r2SCAN+U+rVV10 shifted to the HSE06 gap predicts that monoclinic Mn2I3Cl [C2/m] has a refractive index n for 589 nm light polarised nearly normal to the b–c plane of 2.11, a n at 589 nm along the indicatrix axis 3° from the crystallographic c axis of 2.15 and a n (E ∥ b, λ = 589 nm) of 2.17.
r2SCAN+rVV10 shifted to the HSE06 gap gives monoclinic C4H7Cl3O [P2_1/c] a n (E ∥ b, λ = 589 nm) of 1.53, a refractive index n for 589 nm light polarised nearly normal to the b–c plane of 1.64 and a n at 589 nm along the indicatrix axis 6° from the crystallographic c axis of 1.70.
r2SCAN+rVV10 shifted to the HSE06 gap predicts that monoclinic CaYbBr4 [C2/m] has a RI (589 nm, ⊥ bc plane) of 1.76, a n (E ∥ b, λ = 589 nm) of 1.85 and a c-axis refractive index at 589 nm of 1.86.
r2SCAN+U shifted to the HSE06 gap predicts that CuFeAlO4 [C2221] has a real part of the refractive index for E ∥ a at 589 nm of 2.17, a n (E ∥ b, λ = 589 nm) of 1.99 and a c-axis refractive index at 589 nm of 2.10.
r2SCAN shifted to the HSE06 gap gives trigonal TlHgGaF6 [P312] a refractive index at 589 nm (E ⊥ c) of 1.65 and a c-axis refractive index at 589 nm of 1.63.
r2SCAN shifted to the HSE06 gap predicts that monoclinic La4N2S3 [C2/c] has a n at 589 nm along the indicatrix axis 39° from the crystallographic c axis of 2.58, a n (E ∥ b, λ = 589 nm) of 2.66 and an index of refraction at 39° to the a-axis for a wavelength of 589 nm of 2.67.
r2SCAN shifted to the HSE06 gap predicts that monoclinic Li2CaZrSe4 [P2/m] has an index of refraction at 49° to the a-axis for a wavelength of 589 nm of 2.79, a n (E ∥ b, λ = 589 nm) of 2.94 and a n at 589 nm along the indicatrix axis 30° from the crystallographic c axis of 3.15.
r2SCAN shifted to the HSE06 gap predicts that trigonal Rb3Ag2CaF9 [P-3m1] has a refractive index at 589 nm (E ⊥ c) of 0.65 and a c-axis refractive index at 589 nm of 1.87.
r2SCAN+rVV10 shifted to the HSE06 gap gives CaBi2S4 [R-3m] a refractive index at 589 nm (E ⊥ c) of 3.47 and a c-axis refractive index at 589 nm of 3.18.
r2SCAN+U shifted to the HSE06 gap predicts that V4O5F7 [P1] has a n at 589 nm along the indicatrix axis 53° from the crystallographic c axis of 1.96, an index of refraction at 36° to the a-axis for a wavelength of 589 nm of 2.04 and a refractive index for 589 nm light polarised at an angle of 39° to the b-axis of 2.27.
r2SCAN shifted to the HSE06 gap + spin-orbit coupling predicts that Sr4PbSe5 [I4/m] has a refractive index at 589 nm (E ⊥ c) of 2.65 and a c-axis refractive index at 589 nm of 3.86.
r2SCAN shifted to the HSE06 gap predicts that tetragonal lithium peroxide [P4_2/mnm] has a refractive index at 589 nm (E ⊥ c) of 1.62 and a c-axis refractive index at 589 nm of 1.44.
r2SCAN shifted to the HSE06 gap gives monoclinic EuB2S4 [P2_1/c] a n (λ = 589 nm, E nearly ⊥ ab) of 2.28, an index of refraction at 10° to the a-axis for a wavelength of 589 nm of 2.32 and a n (E ∥ b, λ = 589 nm) of 2.32.
r2SCAN+rVV10 shifted to the HSE06 gap gives triclinic KAlS4 [P-1] a refractive index for 589 nm light polarised at an angle of 47° to the b-axis of 1.94, a refractive index for 589 nm light polarised at an angle of 43° to the b-axis of 2.09 and an index of refraction at 20° to the a-axis for a wavelength of 589 nm of 2.36.
r2SCAN shifted to the HSE06 gap predicts that Ho3(SeO3)4F [P63mc] has a refractive index at 589 nm (E ⊥ c) of 1.81 and a c-axis refractive index at 589 nm of 1.80.
r2SCAN+U shifted to the HSE06 gap gives orthorhombic CoFeO(PO4) [Pnma] a real part of the refractive index for E ∥ a at 589 nm of 2.12, a n (E ∥ b, λ = 589 nm) of 1.91 and a c-axis refractive index at 589 nm of 1.96.
r2SCAN shifted to the HSE06 gap gives orthorhombic calcium metaborate [Pbcn] a real part of the refractive index for E ∥ a at 589 nm of 1.69, a n (E ∥ b, λ = 589 nm) of 1.65 and a c-axis refractive index at 589 nm of 1.59.
r2SCAN shifted to the HSE06 gap predicts that orthorhombic NaCuZrSe2S [Cmcm] has a real part of the refractive index for E ∥ a at 589 nm of 3.39, a n (E ∥ b, λ = 589 nm) of 2.92 and a c-axis refractive index at 589 nm of 3.82.
r2SCAN shifted to the HSE06 gap gives monoclinic Sm5As2O10Cl [C2/m] a n at 589 nm along the indicatrix axis 6° from the crystallographic c axis of 1.99, a n (E ∥ b, λ = 589 nm) of 2.05 and a refractive index n for 589 nm light polarised nearly normal to the b–c plane of 2.07.
r2SCAN+U shifted to the HSE06 gap gives orthorhombic AlWO4 [Cmmm] a real part of the refractive index for E ∥ a at 589 nm of 2.47, a n (E ∥ b, λ = 589 nm) of 2.16 and a c-axis refractive index at 589 nm of 2.59.
r2SCAN shifted to the HSE06 gap predicts that orthorhombic dicalcium ruthenate [Pbca] has a real part of the refractive index for E ∥ a at 589 nm of 3.58, a n (E ∥ b, λ = 589 nm) of 3.64 and a c-axis refractive index at 589 nm of 2.44.
r2SCAN+U+rVV10 shifted to the HSE06 gap gives rhombohedral Tl2MnGeBr6 [R-3] a refractive index at 589 nm (E ⊥ c) of 2.41 and a c-axis refractive index at 589 nm of 2.35.
r2SCAN+U shifted to the HSE06 gap gives monoclinic Ga2AlVO6 [C2/c] an index of refraction at 31° to the a-axis for a wavelength of 589 nm of 1.86, a n at 589 nm along the indicatrix axis 23° from the crystallographic c axis of 1.92 and a n (E ∥ b, λ = 589 nm) of 1.94.
r2SCAN+rVV10 shifted to the HSE06 gap gives triclinic C11H11N5O7 [P-1] an index of refraction at 33° to the a-axis for a wavelength of 589 nm of 1.51, a n at 589 nm along the indicatrix axis 40° from the crystallographic c axis of 2.16 and a refractive index for 589 nm light polarised at an angle of 56° to the b-axis of 2.33.
r2SCAN shifted to the HSE06 gap predicts that monoclinic strontium pyrovanadate [C2/m] has an index of refraction at 22° to the a-axis for a wavelength of 589 nm of 1.86, a n (E ∥ b, λ = 589 nm) of 1.94 and a n at 589 nm along the indicatrix axis 33° from the crystallographic c axis of 1.95.
r2SCAN+rVV10 shifted to the HSE06 gap gives monoclinic Cs3NpO2Cl4 [C2/c] an index of refraction at 8° to the a-axis for a wavelength of 589 nm of 1.63, a n (E ∥ b, λ = 589 nm) of 1.65 and a n (λ = 589 nm, E nearly ⊥ ab) of 1.67.
r2SCAN+rVV10 shifted to the HSE06 gap predicts that triclinic C6H11N3O6 [P-1] has a refractive index for 589 nm light polarised at an angle of 23° to the b-axis of 1.44, a n at 589 nm along the indicatrix axis 50° from the crystallographic c axis of 1.76 and a n at 589 nm along the indicatrix axis 40° from the crystallographic c axis of 1.80.
r2SCAN shifted to the HSE06 gap predicts that trigonal LaSc(PO4)2 [P-3m1] has a refractive index at 589 nm (E ⊥ c) of 1.73 and a c-axis refractive index at 589 nm of 1.77.
r2SCAN+rVV10 shifted to the HSE06 gap predicts that rhombohedral Rb2CdZnCl6 [R-3] has a refractive index at 589 nm (E ⊥ c) of 1.83 and a c-axis refractive index at 589 nm of 1.82.
r2SCAN shifted to the HSE06 gap predicts that tetragonal BeCN2 [I-4m2] has a refractive index at 589 nm (E ⊥ c) of 1.64 and a c-axis refractive index at 589 nm of 2.47.
r2SCAN shifted to the HSE06 gap gives triclinic CaEuP2O7 [P-1] an index of refraction at 43° to the a-axis for a wavelength of 589 nm of 1.66, a refractive index for 589 nm light polarised at an angle of 39° to the b-axis of 1.67 and a n at 589 nm along the indicatrix axis 24° from the crystallographic c axis of 1.69.
r2SCAN+rVV10 shifted to the HSE06 gap gives LaZnAsSe [R-3m] a refractive index at 589 nm (E ⊥ c) of 3.62 and a c-axis refractive index at 589 nm of 3.35.